SOGGA11 predicts that Mn₃Fe₃Ge₂ [P6̄m2] has an electronic density of states near the Fermi level (within about 0.4 eV) of 1.224 states/eV per atom, a near-EF spin polarization of 4.71 % and a largest atomic spin magnetic moment of 1.885 μ_B.
PBEsol predicts that Nb on the Ta site (Nb(Ta)) (site 1 of 3) in 4H(a)-TaSe₂ (site fraction 1/12) has an electronic density of states near the Fermi level (within about 0.4 eV) of 0.675 states/eV per atom.
PBEsol gives a neutral Hf monovacancy (V(Hf)) in ordered Hf₀.₇₅Zr₀.₂₅C [Pm3̄m] (periodic cell with 32 atoms) (remark: doubtful: the cell's symmetry or starting geometry may have kept it from a lower structure) an electronic density of states near the Fermi level (within about 0.4 eV) of 0.254 states/eV per atom.
r²SCAN predicts that SrCa₃Zn [Cm] has an electronic density of states near the Fermi level (within about 0.4 eV) of 1.037 states/eV per atom.
r²SCAN predicts that Cu substituting for Co (site 3 of 3) in FeCo3B4 [Pm] (8.33% Cu) has an electronic density of states near the Fermi level (within about 0.4 eV) of 0.369 states/eV per atom, a near-EF spin polarization of -15.34 %, a net spin magnetisation per cell of 3.625 μ_B and a largest atomic spin magnetic moment of 1.668 μ_B.
optB88-vdW predicts that Hf substituting for Y (5-fold site) in Y5Co2Si [Fmmm] (1 in 20) has an electronic density of states near the Fermi level (within about 0.4 eV) of 0.982 states/eV per atom.
HSE06 gives a neutral Te-on-Se antisite defect (Te(Se)) in ordered YTe₀.₅Se₀.₅ [R3m] (periodic cell with 28 atoms) (remark: doubtful: the average over energy may be far from the value at the Fermi level itself, and can even change the other way) an electronic density of states near the Fermi level (within about 0.4 eV) of 0.286 states/eV per atom.
SOGGA gives Ni substituting for Al (next to 8 Al and 4 Ti) in TiAl2 [I41/amd] (1 in 16) an electronic density of states near the Fermi level (within about 0.4 eV) of 0.495 states/eV per atom.
r²SCAN+SOC gives a neutral Mo monovacancy (V(Mo)) in TaNb₂W₂Mo [Amm2] (periodic cell with 24 atoms) an electronic density of states near the Fermi level (within about 0.4 eV) of 0.792 states/eV per atom.
HSE06 gives a neutral Nb vacancy in ScNbB3 [Cmcm] (50-atom cell) an electronic density of states near the Fermi level (within about 0.4 eV) of 0.236 states/eV per atom.
PBEsol predicts that Ge substituting for Sb (site 1 of 2) in MnCoSb [Fm-3m] (1 in 8) has an electronic density of states near the Fermi level (within about 0.4 eV) of 0.435 states/eV per atom, a near-EF spin polarization of 24.64 %, a net spin magnetisation per cell of 29.03 μ_B and a largest atomic spin magnetic moment of 3.462 μ_B.
vdW-DF3-opt2 predicts that V₈Rh [I4/mmm] has an electronic density of states near the Fermi level (within about 0.4 eV) of 1.164 states/eV per atom.
PBEsol gives P on the S site (P(S)) (4-fold site) in hexagonal CuS (5.56% P-doped) an electronic density of states near the Fermi level (within about 0.4 eV) of 0.325 states/eV per atom.
r²SCAN-L gives Ti2MoC2Si [P-6m2] an electronic density of states near the Fermi level (within about 0.4 eV) of 0.429 states/eV per atom.
r²SCAN predicts that Ti on the Nb site (Ti(Nb)) in NbWCo₄ [P3̄m1] (site fraction 1/6) has an electronic density of states near the Fermi level (within about 0.4 eV) of 1.422 states/eV per atom.
HSE06 gives Hf2GaAl3 [R-3m] an electronic density of states near the Fermi level (within about 0.4 eV) of 0.251 states/eV per atom.
LDA predicts that D022 TaAl₃ has an electronic density of states near the Fermi level (within about 0.4 eV) of 0.192 states/eV per atom.
optPBE-vdW gives a neutral Zr-on-Pt antisite defect (Zr(Pt)) (next to 4 Al and 8 Pt) in ZrPt₆Al [P4/mmm] (periodic cell with 32 atoms) an electronic density of states near the Fermi level (within about 0.4 eV) of 0.352 states/eV per atom.
PBEsol predicts that Pt on the Fe site (Pt(Fe)) in ScFeGe [P4/nmm] (site fraction 1/8) has an electronic density of states near the Fermi level (within about 0.4 eV) of 0.943 states/eV per atom, a near-EF spin polarization of -31.43 %, a net spin magnetisation per cell of 7.085 μ_B and a largest atomic spin magnetic moment of 1.403 μ_B.
r²SCAN predicts that Mo on the Ni site (Mo(Ni)) in L12 MnNi₃ (8.33% Mo-doped) (remark: doubtful: the average over energy may be far from the value at the Fermi level itself, and can even change the other way) has an electronic density of states near the Fermi level (within about 0.4 eV) of 0.646 states/eV per atom and a near-EF spin polarization of -36.25 %.
HSE06 predicts that Ru on the Ir site (Ru(Ir)) in IrPt₂ [P3̄m1] (site fraction 1/9) has an electronic density of states near the Fermi level (within about 0.4 eV) of 1.008 states/eV per atom.
LDA gives As substituting for In in D019 Ti3In [P63/mmc] (25% As) an electronic density of states near the Fermi level (within about 0.4 eV) of 1.211 states/eV per atom.
HISS predicts that a neutral Y interstitial (Yᵢ) in CaY₃Ag₄ [P4/mmm] (periodic cell with 32 atoms) has an electronic density of states near the Fermi level (within about 0.4 eV) of 0.543 states/eV per atom.
r²SCAN+SOC predicts that Ca₄Y₃ScTe₈ [R3̄m] has an electronic density of states near the Fermi level (within about 0.4 eV) of 0.485 states/eV per atom.